Simulation summary

ordered InSe2.5S0.5 (P1, #1), +2% [001] uniaxial strain by PET-OMAD-S+D3(BJ) (machine-learned potential) (remark: without LO-TO splitting) => highest-frequency Γ mode without LO–TO splitting 298 cm⁻¹
Mg2LaNbO6 (I4/m, #87) by WC (remark: doubtful: it includes the strain energy of another functional's geometry) => enthalpy of formation -2.46 eV atom⁻¹